DFT results

CdAg2SiSSe3 in #8
functional: DFT-LDA
remark: doubtful: the gap is so narrow that the bands may be inverted
mean electron mass: 0.08 electron masses

Mg3BN3 (magnesium boronitride) in #176
functional: r2SCAN meta-GGA
mean electron mass: 0.33 electron masses

HfAgYS4 in #74
functional: DFT (PBEsol)
mean electron mass: 0.27 electron masses

NbAlMg2O6 in #225
functional: r2SCAN meta-GGA
mean electron mass: 0.35 electron masses